Simulation summary

amorphous Si3N4 with 4.3 NH2 and 4.3 NH per nm², reaction N-[C6H12BO2]* + Ru(EtCp)2 → N-Ru(EtCp)* + [C6H12BO2]EtCp (Ru(EtCp)2 = bis(ethylcyclopentadienyl)ruthenium) at a full inhibitor layer of pinacolborane (bound by HBpin + H* → BC6H12O2* + H2; 1.7 per nm²), 1.16 nm² cell, gas at 10 Pa | transition-state theory on optB88-vdW//r2SCAN+rVV10 (remark: not checked against measurements; from a constrained structure, not a true saddle; its edge-sharing tetrahedra may be unusually reactive; one patch of a glass that a learned potential made; the slab has a lower form; with estimated vibrations) | log10 of the surface reaction rate constant relative to the adsorbed state, k in s⁻¹, T = 250 °C: -45.0